formula	space group	functional	result
Cs₃Ac(AsO₄)₂	P-3m1	DFT-r2SCAN	VB1–VB2 splitting 0.00 eV
LuScS₂Cl₂	Pmm2	r²SCAN+rVV10	electron effective mass 1.60 m_0
silicon phosphide	R3m	r²SCAN with spin–orbit coupling	energy separation of the spin-split valence bands 0.00 meV; spin-orbit-induced spin splitting in the conduction band 0.00 meV
Ag₂F₅	P-1	DFT-r2SCAN	ΔH_f -1.25 eV/atom
Rb₃InS₃	C2/m	r²SCAN+rVV10 shifted to the HSE06 gap	589 nm refractive index for polarization 38° off the c-axis 1.92; n (E ∥ b, λ = 589 nm) 1.99; principal refractive index at 589 nm (49° from a) 2.00
Pr7AlBr12	R-3	r²SCAN+rVV10	cell volume per atom 33.7 Å^3/atom
CaZn₂Sn₂	C2/m	DFT-r2SCAN	stiffness matrix element C44 24.2 GPa; stiffness matrix element C55 29.7 GPa; stiffness matrix element C66 43.1 GPa; stiffness matrix element C15 9.3 GPa; stiffness matrix element C25 -5.6 GPa; stiffness matrix element C35 -8.3 GPa
Mg2Ga2Se5	P-3m1	r²SCAN+rVV10	modulus of rigidity (G) 22.7 GPa; elastic modulus 57.4 GPa; Poisson ratio 0.26; crystal density 4.64 g/cm³; incompressibility K 38.0 GPa; elastic anisotropy (universal index) 0.98